DFT results

HfCrSn2 [P4/nmm] (non-spin-polarized) was studied in DFT (r2SCAN), where its atomic volume equals 20 Å3/atom.
Within DFT (r2SCAN), Mg2WFe [Cmcm] is found to have an atomic volume of 17 Å3/atom.
Au2Al3Si5 [P2/c] was studied in DFT (r2SCAN), where its atomic volume equals 19 Å3/atom.
GaGeNbO6 [P321] (non-spin-polarized) was studied in r²SCAN+U, where its atomic volume equals 10 Å3/atom.
Within DFT (r2SCAN), Hf6FeTe2 [P-62m] is found to have an atomic volume of 20 Å3/atom.
SnSi3 [P2_1/c] was studied in DFT (r2SCAN), where its atomic volume equals 24 Å3/atom.
Within r²SCAN+rVV10, Cr2Sn2S5 [P1] is found to have an atomic volume of 21 Å3/atom.
Within DFT (r2SCAN), ZrTi2Ru [F-43m] is found to have an atomic volume of 17 Å3/atom.
Within r²SCAN+rVV10, Ru2AgP3 [P4_2/mmc] is found to have an atomic volume of 15 Å3/atom.
Within r²SCAN+rVV10, CdInBiTe [Cmmm] is found to have an atomic volume of 38 Å3/atom.
Within r²SCAN+rVV10, CuGaGeP3 [Pnnm] is found to have an atomic volume of 19 Å3/atom.
NbSiO4 [P2_1] was studied in DFT (r2SCAN), where its atomic volume equals 13 Å3/atom.
Ga3Br5 [P4/mmm] was studied in r²SCAN+rVV10, where its atomic volume equals 27 Å3/atom.
Within DFT (r2SCAN), LaPaB8 [P4_2/mnm] is found to have an atomic volume of 11 Å3/atom.
Within DFT (r2SCAN), Zr2TiN [Immm] is found to have an atomic volume of 17 Å3/atom.
Within r²SCAN+U, CsFeO2 [Pnma] is found to have an atomic volume of 19 Å3/atom.